r2SCAN+rVV10 predicts that N2H4 adsorbed on fluorinated bixbyite In2O3(111) with 3.4 bridging F per nm² (molecular adsorption, coverage 0.56 nm⁻²) has a shortest bond length between an N atom of the adsorbate and an In atom of the surface of 2.41 Å, a N-H(ads)···F hydrogen bond length (shortest, H···F) of 1.83 Å, a largest N-N bond length change, adsorbed minus free molecule of 0.017 Å and a largest adsorption-induced change in N-H bond length of 0.015 Å.